DD-RSH-CAM predicts that the Pd_i defect in cubic lanthana (remark: the guest may have taken a host atom's site) has a nearest-neighbour Pd–La distance, charge state -2 of 2.68 Å.